DFT results

Task: estimate the r2SCAN on r2SCAN+rVV10 geometries result for a Cl atom (in CH3Cl2HfO; bonded to Hf; Cl-Hf 2.34 Å) of the adsorbed product of the step O-HfCl3* + MeOH → O-HfCl2(OMe)* + HCl (earlier: HfCl4 binds at O-H and loses Cl as HCl) on α-cristobalite SiO2(101) with 4.9 single silanols per nm² (coverage 0.61 per nm²) (remark: the product may have lower forms).
Answer: Cl Bader charge (ground state) -0.63 e, Bader charge on core-ionised Cl, counting the hole's positive charge 0.10 e and gain in QTAIM electron population of the adsorbate due to the core hole (exaggerates the charge transfer) 0.14

Task: estimate the DFT (r2SCAN) result for a Ga atom (bonded to 4 O; 3.65 Å from the defect) at interstitial H (charge -1; as H on metal; nearest metals Zn at 1.6 Å, Zn at 1.7 Å, Ga at 3.0 Å, In at 3.1 Å and Zn at 3.1 Å) in low-density a-InGaZnO4 (ρ = 5.24 g/cm³) (remark: such values missed their lab check; a learned potential made the glass; usually not the lowest form at this charge; includes a lasting rearrangement of the glass; the sign means little, as η is near 1).
Answer: ⁷¹Ga quadrupolar coupling constant C_Q -13.0 MHz and EFG asymmetry parameter η 0.92

Task: estimate the scalar-relativistic r2SCAN result for an isolated pair of neutral Se and Cd atoms (lowest electronic state found, head-on collision, by centre-of-mass energy) (remark: not checked against measurements).
Answer: r_min(E = 1000 eV) 0.653 Å and r_min(E = 3000 eV) 0.4657 Å

Q: What does r2SCAN-D4//ωB97X-D3(BJ) give for the dissociation of gaseous Co(SiH3)(CO)4 into Co(SiH3)(CO)3 and CO (remark: not checked against measurements)?
A: The D_0 is 1.74 eV.

Task: estimate the r2SCAN with HSE06 band edges result for sulfur on the silicon site in B20 RuSi (remark: a further charge may be stable; this method missed its lab check).
Answer: highest stable charge state 2 e and minimum stable charge state 0.00 e

Task: estimate the r2SCAN + T-matrix and Boltzmann transport result for phosphorus on the gallium site in cubic GaAs ([defect] = 1×10²⁰ cm⁻³, q = +2, ignoring scattering from mobile carriers) (remark: this method missed its lab check on dopants that give free carriers; the defect's scattering is probably a little low).
Answer: lattice thermal conductivity κL at room temperature for a boundary mean free path of 20 nm 5.79 W m-1 K-1, lattice thermal conductivity κL at room temperature for a boundary mean free path of 100 nm 12.1 W m-1 K-1 and lattice thermal conductivity κL at room temperature for a boundary mean free path of 1000 nm 22.7 W m-1 K-1

Task: estimate the transition-state theory on optB88-vdW//r2SCAN+rVV10 result for the reaction Hf(NMe2)4 → C8H23HfN4* + H* (by C-H scission; Hf(NMe2)4 = tetrakis(dimethylamido)hafnium) at a full inhibitor layer of acetic acid (bound by AcOH → C2H3O2* + ½ H2; 7.6 per nm²), less one molecule per cell, on bare Ru(0001) slab (surface cell area 1.57 nm², p = 10 Pa) (remark: not checked against measurements; an unconfirmed saddle; with estimated vibrations).
Answer: Arrhenius activation energy for reaction from the adsorbed state (250 °C) 0.91 eV, decadic logarithm of the rate coefficient in s⁻¹ for reaction out of the adsorbed state at 250 °C -0.1 and log10 of the reaction probability per surface collision at 250 °C -12.7

Task: estimate the HISS result for interstitial oxygen in amorphous indium gallium oxide (In:Ga = 1:2) (site where the 0 charge state forms a peroxide anion, each O coordinated to two Ga, at 1.91 and 1.94 Å for one O and 1.99 and 2.03 Å for the other) (remark: a learned potential made the glass; not checked against measurements, and a related check on crystals missed; a single hole may be bound too weakly; one site in one model).
Answer: (0/-) level's depth below the conduction band minimum 0.88 eV, (-/2-) level's depth below the conduction band minimum 1.93 eV, acceptor ionization energy (0/-) 3.08 eV and (-/2-) level relative to the valence band maximum 2.02 eV

Task: estimate the harmonic transition-state theory on rev-vdW-DF2 result for the elementary step acac* + O* → CH3C(O)CC(CH3)O* + OH* on the (111) surface of iridium (acac: acetylacetonate) (remark: this method missed its lab check on barriers).
Answer: log10 of the forward rate constant in site⁻¹ s⁻¹ at 200 °C and unit coverages 5.7, log10 of the forward rate constant in site⁻¹ s⁻¹ at 300 °C and unit coverages 7.0, log10 of the forward rate constant in site⁻¹ s⁻¹ at 400 °C and unit coverages 8.0 and log10 of the reverse rate constant in s⁻¹ at 300 °C, per site at unit coverages 5.0

Task: estimate the rev-vdW-DF2 on r2SCAN+rVV10 geometries result for the reaction Si-F + HF → Si-F + HF of one molecule with one Si-F bond in FSG (SiOF) with 7 at.% F (modeled as Si36F8O68) (at one 1.58 Å bond picked for a low transition state, with the attacked Si bonded to F at 1.58, O at 1.60, O at 1.61 and O at 1.61 Å, and the leaving F to Si at 1.58 Å, the 2nd of 2 such) (remark: the same calculation in r2SCAN+rVV10 missed its lab check on reaction energies; the glass is a bond-switching model; an exchange, so it measures only a rearrangement of the glass).
Answer: E(reacted glass) + E(gas-phase by-product) − E(pristine glass) − E(gas-phase reactant) 0.00 eV

Q: What does optB88-vdW//rev-vdW-DF2 give for adsorbed NO on Al-terminated Al3Ta(110) (remark: the same calculation in rev-vdW-DF2 missed its lab check on binding energies)?
A: The Gibbs free energy change on adsorption (harmonic) at 200 °C and 10 Pa is -1.41 eV, the Gibbs free energy change on adsorption (harmonic) at 300 °C and 10 Pa is -1.15 eV and the Gibbs free energy change on adsorption (harmonic) at 400 °C and 10 Pa is -0.89 eV.

Task: estimate the optB88-vdW//r2SCAN+rVV10 result for the reaction Mo(NMe2)4 → Mo(NMe2)3* + NMe2* (Mo(NMe2)4 = tetrakis(dimethylamido)molybdenum) at a full inhibitor layer of aniline (bound by aniline → C6H6N* + ½ H2; 2.6 per nm²), less one molecule per cell, on bare Mo(110) (1.54 nm² cell) (remark: not checked against measurements).
Answer: reaction energy with the products still adsorbed, referenced to the separated reactants -0.58 eV

Task: estimate the PBE0-D3(BJ)//ωB97X-D3(BJ) result for the gas-phase oxidative addition Ir(hfac)(CO) + NH3 → IrH(hfac)(NH2)(CO) (hfac: hexafluoroacetylacetonate) (remark: the same calculation in ωB97M-V missed its lab check on transition metals' reaction enthalpies; a species has a lower, rearranged form).
Answer: enthalpy of reaction at 298 K -139.7 kJ/mol

Q: What does r2SCAN on r2SCAN+rVV10 geometries give for the reaction Si-N + HF → Si-F + H-N of one molecule with one Si-N bond in amorphous Si52N56H16 (a model of Si-rich SiN:H at 13 at.% H concentration) (single site chosen for low TS energy: bond length 1.78 Å, attacked Si bound to 3 N and 1 Si, leaving N bound to 3 Si, Si–N–Si angles of 103° and 113° to the reacting bond) (remark: barely checked against measurements; the glass is a bond-switching model; probably about 0.2 eV too low, to judge by coupled cluster on molecules; the attacked bond doesn't fully break)?
A: The reaction barrier measured from the free molecule and the empty glass is -0.12 eV and the barrier to reaction from the molecule's energetically most favourable state beside the bond is 0.28 eV.

Q: What does r2SCAN+rVV10 give for P42/nmc tetragonal ZrO2, Sr on 9.38% of cation sites, compensating O vacancies on 4.69% of O sites (zero pressure, one Zr29Sr3O61 SQS) (remark: the tetragonal cell is distorted, and is tetragonal only on average; nearer to cubic than to tetragonal)?
A: The crystal volume per cation-sublattice site is 34.23 Å³.

Task: estimate the rev-vdW-DF2//r2SCAN+rVV10 result for the removal of one surface atom as H2O(g) on hydroxylated (111) surface of bixbyite In2O3 with 3.4 bridging OH groups per nm², following adsorption of 3.4 HF per nm² (simulation cell with a 1.78 nm² cross-section parallel to the surface) (remark: not checked against measurements; a rebuilt layer, which a real surface needn't reach; an upper bound).
Answer: ΔE_rem (minimum over sites found, any ligands supplied by the surface) 1.27 eV